Task: estimate the HSE06 result for Ca2 O7 Sr1 Ti2 (Cmc2₁).
Answer: calculated smallest direct band-gap energy E_g,dir 3.76 eV, density 4.28 g/cm^3 and energy relative to competing phases 26 meV atom⁻¹